Calculated properties

compound	symmetry	method	remark	hole mass (harmonic mean over directions) [m_e]
Al6N2P3As	Cm, monoclinic	GGA-PBEsol	doubtful: the gap is so narrow that the bands may be inverted	0.334